Computed values

* gaseous AlMe2(OH), name: hydroxodimethylaluminium: binary-encounter-Bethe (BEB) theory on G0W0 levels//ωB97X-D3(BJ) (remark: not checked against measurements) total electron impact ionisation cross-section at 100 eV 11.1 Å², total electron impact ionisation cross-section at 200 eV 8.74 Å², total electron impact ionisation cross-section at 500 eV 5.09 Å², total electron impact ionisation cross-section at 1000 eV 3.08 Å²
* gaseous P(O)H, name: hydridooxophosphorus: binary-encounter-Bethe (BEB) theory on G0W0 levels//ωB97X-D3(BJ) (remark: not checked against measurements) total electron impact ionisation cross-section at 100 eV 5.07 Å², total electron impact ionisation cross-section at 200 eV 4.08 Å², total electron impact ionisation cross-section at 500 eV 2.42 Å², total electron impact ionisation cross-section at 1000 eV 1.47 Å²